Simulation summary

Compound; Space group; System; Functional; Remark; Smallest-magnitude principal value of the ⁹⁵Mo hyperfine tensor [MHz]; ⁹⁵Mo principal hyperfine coupling constant of intermediate magnitude [MHz]; Largest-magnitude principal value of the ⁹⁵Mo hyperfine tensor [MHz]; Core-polarization contribution to the isotropic ⁹⁵Mo hyperfine constant [MHz]
C; Fd3̄m; Mo substitutional, charge +1, spin 1/2, about C2v symmetry, nucleus: Mo with 12 C at 1.85 to 2.57 Å, part of the defect and with the most spin; HSE06; "transition-metal guests' couplings missed their lab check; the orbital term is left out, and may be large"; 28.5; 29.5; 116; 15.1
α-Al₂O₃; R3̄c; interstitial Mo atom, charge +2, spin 1, about S6 symmetry, nucleus: Mo with 6 O at 2.07 Å and 2 Al at 2.30 Å, part of the defect and with the most spin; HSE06; "transition-metal guests' couplings missed their lab check; the orbital term is left out, and may be large"; 91.2; 91.2; 125; 15.4